Calculated properties

Task: estimate the r²SCAN on HSE06 geometries result for W on Hf's site in HfO2 (Pca21) (charge 0, spin 1, about C1 symmetry, nucleus: Hf with 7 O at 2.03 to 2.25 Å, 3.48 Å from the atom with the most spin) (remark: the electron may be partly the host's own).
Answer: net spin within the atom's Voronoi cell 0.004 electrons